DFT results

- EuIr₂B₂ [Fddd]: r2SCAN B quadrupolar coupling constant CQ (absolute value) 1.22 MHz, max. NQR freq. (B) 0.700 MHz
- GdPd₂Ga [Pnma]: r2SCAN Pd quadrupolar coupling constant CQ (absolute value) 103 MHz, max. NQR freq. (Pd) 28.2 MHz, principal EFG component Vzz at the Ga site 4.88 ×10²¹ V/m², Ga quadrupolar asymmetry parameter ηQ 0.10, Ga quadrupolar coupling constant CQ (absolute value) 20.2 MHz, max. NQR freq. (Ga) 10.1 MHz